Calculated properties

[scalar-relativistic r2SCAN] free pair of neutral iron and cesium atoms, most stable electronic state found: energy gap between the two lowest electronic configurations found at 0.35 Å = 0.39 eV, energy gap between the two lowest electronic configurations found at 0.4 Å = 0.88 eV, energy gap between the two lowest electronic configurations found at 0.45 Å = 0.58 eV, energy gap between the two lowest electronic configurations found at 0.5 Å = 0.64 eV, energy gap between the two lowest electronic configurations found at 0.6 Å = 0.79 eV, energy gap between the two lowest electronic configurations found at 1.2 Å = 0.12 eV
[scalar-relativistic r2SCAN] free pair of neutral silicon and indium atoms, most stable electronic state found: energy gap between the two lowest electronic configurations found at 1.1 Å = 0.70 eV, energy gap between the two lowest electronic configurations found at 1.2 Å = 0.97 eV, energy gap between the two lowest electronic configurations found at 1.8 Å = 0.58 eV, energy gap between the two lowest electronic configurations found at 2 Å = 0.09 eV, energy gap between the two lowest electronic configurations found at 2.2 Å = 0.59 eV
[scalar-relativistic r2SCAN] an isolated pair of neutral O and K atoms, lowest electronic state found: energy gap between the two lowest electronic configurations found at 0.5 Å = 0.47 eV, energy gap between the two lowest electronic configurations found at 1.8 Å = 0.99 eV
[scalar-relativistic r2SCAN] free pair of neutral calcium and thallium atoms, most stable electronic state found: energy gap between the two lowest electronic configurations found at 0.9 Å = 0.01 eV, energy gap between the two lowest electronic configurations found at 1 Å = 0.38 eV, energy gap between the two lowest electronic configurations found at 1.1 Å = 0.44 eV, energy gap between the two lowest electronic configurations found at 1.2 Å = 0.34 eV, energy gap between the two lowest electronic configurations found at 1.3 Å = 0.18 eV, energy gap between the two lowest electronic configurations found at 1.4 Å = 0.04 eV
[scalar-relativistic r2SCAN] an isolated pair of neutral Pt and Au atoms, lowest electronic state found: energy gap between the two lowest electronic configurations found at 0.45 Å = 0.78 eV, energy gap between the two lowest electronic configurations found at 0.8 Å = 0.56 eV, energy gap between the two lowest electronic configurations found at 0.9 Å = 0.08 eV, energy gap between the two lowest electronic configurations found at 1 Å = 0.79 eV, energy gap between the two lowest electronic configurations found at 1.1 Å = 0.38 eV, energy gap between the two lowest electronic configurations found at 1.2 Å = 0.15 eV
[scalar-relativistic r2SCAN] free pair of neutral hydrogen and lanthanum atoms, most stable electronic state found: energy gap between the two lowest electronic configurations found at 0.7 Å = 0.07 eV, energy gap between the two lowest electronic configurations found at 0.8 Å = 0.05 eV, energy gap between the two lowest electronic configurations found at 0.9 Å = 0.06 eV, energy gap between the two lowest electronic configurations found at 1 Å = 0.07 eV, energy gap between the two lowest electronic configurations found at 1.1 Å = 0.06 eV, energy gap between the two lowest electronic configurations found at 1.2 Å = 0.05 eV
[scalar-relativistic r2SCAN] an isolated pair of neutral Cl and Ar atoms, lowest electronic state found: energy gap between the two lowest electronic configurations found at 1.2 Å = 0.99 eV, energy gap between the two lowest electronic configurations found at 2.6 Å = 0.61 eV, energy gap between the two lowest electronic configurations found at 2.8 Å = 0.35 eV, energy gap between the two lowest electronic configurations found at 3 Å = 0.19 eV
[scalar-relativistic r2SCAN] free pair of neutral rhodium and gold atoms, most stable electronic state found: energy gap between the two lowest electronic configurations found at 0.4 Å = 0.92 eV, energy gap between the two lowest electronic configurations found at 0.45 Å = 0.14 eV, energy gap between the two lowest electronic configurations found at 0.5 Å = 0.73 eV, energy gap between the two lowest electronic configurations found at 0.6 Å = 0.50 eV, energy gap between the two lowest electronic configurations found at 0.7 Å = 0.16 eV, energy gap between the two lowest electronic configurations found at 0.8 Å = 0.31 eV
[scalar-relativistic r2SCAN] free pair of neutral strontium and rhodium atoms, most stable electronic state found: energy gap between the two lowest electronic configurations found at 0.7 Å = 0.75 eV, energy gap between the two lowest electronic configurations found at 2 Å = 0.99 eV, energy gap between the two lowest electronic configurations found at 2.2 Å = 0.07 eV
[scalar-relativistic r2SCAN] free pair of neutral lithium and zirconium atoms, most stable electronic state found: energy gap between the two lowest electronic configurations found at 2 Å = 0.11 eV, energy gap between the two lowest electronic configurations found at 2.2 Å = 0.02 eV, energy gap between the two lowest electronic configurations found at 2.4 Å = 0.12 eV
[scalar-relativistic r2SCAN] free pair of neutral helium and boron atoms, most stable electronic state found: energy gap between the two lowest electronic configurations found at 0.1 Å = 0.93 eV, energy gap between the two lowest electronic configurations found at 0.125 Å = 0.17 eV, energy gap between the two lowest electronic configurations found at 0.15 Å = 0.80 eV, energy gap between the two lowest electronic configurations found at 0.2 Å = 0.67 eV, energy gap between the two lowest electronic configurations found at 0.25 Å = 0.26 eV, energy gap between the two lowest electronic configurations found at 0.3 Å = 0.07 eV
[scalar-relativistic r2SCAN] an isolated pair of neutral Cs and Hg atoms, lowest electronic state found: energy gap between the two lowest electronic configurations found at 0.4 Å = 0.13 eV, energy gap between the two lowest electronic configurations found at 0.45 Å = 0.02 eV, energy gap between the two lowest electronic configurations found at 0.6 Å = 0.08 eV, energy gap between the two lowest electronic configurations found at 0.7 Å = 0.04 eV, energy gap between the two lowest electronic configurations found at 0.8 Å = 0.10 eV, energy gap between the two lowest electronic configurations found at 0.9 Å = 0.05 eV
[scalar-relativistic r2SCAN] free pair of neutral potassium and mercury atoms, most stable electronic state found: energy gap between the two lowest electronic configurations found at 1.5 Å = 0.83 eV, energy gap between the two lowest electronic configurations found at 1.6 Å = 0.65 eV, energy gap between the two lowest electronic configurations found at 1.8 Å = 0.37 eV, energy gap between the two lowest electronic configurations found at 2 Å = 0.17 eV, energy gap between the two lowest electronic configurations found at 2.4 Å = 0.16 eV, energy gap between the two lowest electronic configurations found at 2.6 Å = 0.32 eV
[scalar-relativistic r2SCAN] free pair of neutral xenon and barium atoms, most stable electronic state found: energy gap between the two lowest electronic configurations found at 3.5 Å = 0.40 eV, energy gap between the two lowest electronic configurations found at 3.75 Å = 0.40 eV, energy gap between the two lowest electronic configurations found at 4 Å = 0.41 eV, energy gap between the two lowest electronic configurations found at 4.4 Å = 0.45 eV
[scalar-relativistic r2SCAN] free pair of neutral magnesium and iron atoms, most stable electronic state found: energy gap between the two lowest electronic configurations found at 0.9 Å = 0.76 eV, energy gap between the two lowest electronic configurations found at 1 Å = 0.02 eV, energy gap between the two lowest electronic configurations found at 1.1 Å = 0.56 eV, energy gap between the two lowest electronic configurations found at 1.3 Å = 0.61 eV, energy gap between the two lowest electronic configurations found at 1.4 Å = 0.28 eV, energy gap between the two lowest electronic configurations found at 1.6 Å = 0.27 eV
[scalar-relativistic r2SCAN] free pair of neutral strontium and thallium atoms, most stable electronic state found: energy gap between the two lowest electronic configurations found at 0.35 Å = 0.36 eV, energy gap between the two lowest electronic configurations found at 0.4 Å = 0.29 eV, energy gap between the two lowest electronic configurations found at 0.6 Å = 0.10 eV, energy gap between the two lowest electronic configurations found at 0.7 Å = 0.08 eV, energy gap between the two lowest electronic configurations found at 0.8 Å = 0.59 eV, energy gap between the two lowest electronic configurations found at 0.9 Å = 0.69 eV
[scalar-relativistic r2SCAN] an isolated pair of neutral Zn and Ba atoms, lowest electronic state found: energy gap between the two lowest electronic configurations found at 2.6 Å = 0.08 eV, energy gap between the two lowest electronic configurations found at 2.8 Å = 0.31 eV, energy gap between the two lowest electronic configurations found at 3 Å = 0.20 eV, energy gap between the two lowest electronic configurations found at 3.25 Å = 0.01 eV
[scalar-relativistic r2SCAN] free pair of neutral antimony and osmium atoms, most stable electronic state found: energy gap between the two lowest electronic configurations found at 0.4 Å = 0.56 eV, energy gap between the two lowest electronic configurations found at 0.45 Å = 0.73 eV, energy gap between the two lowest electronic configurations found at 0.5 Å = 0.83 eV, energy gap between the two lowest electronic configurations found at 0.9 Å = 0.76 eV, energy gap between the two lowest electronic configurations found at 1 Å = 0.36 eV, energy gap between the two lowest electronic configurations found at 1.1 Å = 0.59 eV
[scalar-relativistic r2SCAN] free pair of neutral chlorine and tungsten atoms, most stable electronic state found: energy gap between the two lowest electronic configurations found at 0.9 Å = 0.61 eV, energy gap between the two lowest electronic configurations found at 1 Å = 0.11 eV, energy gap between the two lowest electronic configurations found at 1.1 Å = 0.47 eV, energy gap between the two lowest electronic configurations found at 1.2 Å = 0.85 eV, energy gap between the two lowest electronic configurations found at 1.3 Å = 0.41 eV, energy gap between the two lowest electronic configurations found at 1.4 Å = 0.03 eV
[scalar-relativistic r2SCAN] an isolated pair of neutral Mn and Ir atoms, lowest electronic state found: energy gap between the two lowest electronic configurations found at 1.3 Å = 0.59 eV, energy gap between the two lowest electronic configurations found at 1.4 Å = 0.54 eV, energy gap between the two lowest electronic configurations found at 1.5 Å = 0.08 eV, energy gap between the two lowest electronic configurations found at 1.6 Å = 0.24 eV, energy gap between the two lowest electronic configurations found at 1.8 Å = 0.08 eV, energy gap between the two lowest electronic configurations found at 2 Å = 0.12 eV
[scalar-relativistic r2SCAN] free pair of neutral magnesium and chromium atoms, most stable electronic state found: energy gap between the two lowest electronic configurations found at 1.2 Å = 0.14 eV, energy gap between the two lowest electronic configurations found at 1.3 Å = 0.12 eV, energy gap between the two lowest electronic configurations found at 1.4 Å = 0.11 eV, energy gap between the two lowest electronic configurations found at 1.6 Å = 0.15 eV, energy gap between the two lowest electronic configurations found at 1.8 Å = 0.50 eV, energy gap between the two lowest electronic configurations found at 2 Å = 0.82 eV
[scalar-relativistic r2SCAN] an isolated pair of neutral Ar and Tc atoms, lowest electronic state found: energy gap between the two lowest electronic configurations found at 0.9 Å = 0.95 eV, energy gap between the two lowest electronic configurations found at 1 Å = 0.27 eV, energy gap between the two lowest electronic configurations found at 1.1 Å = 0.81 eV, energy gap between the two lowest electronic configurations found at 1.2 Å = 0.07 eV, energy gap between the two lowest electronic configurations found at 1.3 Å = 0.52 eV, energy gap between the two lowest electronic configurations found at 1.4 Å = 0.59 eV
[scalar-relativistic r2SCAN] an isolated pair of neutral Ca and Ti atoms, lowest electronic state found: energy gap between the two lowest electronic configurations found at 0.3 Å = 0.97 eV, energy gap between the two lowest electronic configurations found at 0.35 Å = 0.13 eV, energy gap between the two lowest electronic configurations found at 0.7 Å = 0.39 eV, energy gap between the two lowest electronic configurations found at 0.8 Å = 0.03 eV, energy gap between the two lowest electronic configurations found at 0.9 Å = 0.09 eV, energy gap between the two lowest electronic configurations found at 1 Å = 0.78 eV
[scalar-relativistic r2SCAN] free pair of neutral oxygen and indium atoms, most stable electronic state found: energy gap between the two lowest electronic configurations found at 0.25 Å = 0.56 eV, energy gap between the two lowest electronic configurations found at 0.3 Å = 0.54 eV, energy gap between the two lowest electronic configurations found at 0.35 Å = 0.90 eV, energy gap between the two lowest electronic configurations found at 0.45 Å = 0.42 eV, energy gap between the two lowest electronic configurations found at 0.5 Å = 0.11 eV, energy gap between the two lowest electronic configurations found at 0.6 Å = 0.17 eV